DFT results

At the LAK + Landauer transport level, the hcp–bcc heterophase boundary joining Ru(0001) to Mo(110) (from bottom to top, interface supercell of 15:14 surface cells, strain no more than 1.4%, close-packed rows 11° off those of the crystal before) (remark: the same calculation in r2SCAN missed its lab check; an idealized interface) shows a RA product of 0.862 fΩ m², a mean reflection coefficient for electrons arriving from the bottom Ru layer of 62.7 %, a R̄ (incident from top Mo) of 45.1 % and an area-normalized Landauer conductance of 0.6253 ×10¹⁵ S/m².

According to PBE0-D3(BJ)/SMD//B3LYP-D4, the scission by aqueous OH⁻ of the Hf–N bond in a Hf(OH)₃-NHHf(OH)₃ cluster modeling the oxidized surface of hafnium nitride (1 M etchant, +3 explicit H2O, hydrolytic cleavage) (remark: this method missed its lab check; the change with temperature is unreliable; the metal has fewer neighbors than in many solids, so may react far more easily than its film; the metal may hold too few waters; ωB97M-V's barriers on metals are below measured ones; forms with a further bridge, which can be much lower, were left out) has a log10(k_Eyring/s⁻¹) per bond at 80 °C with 1 mol/L etchant of 6.8.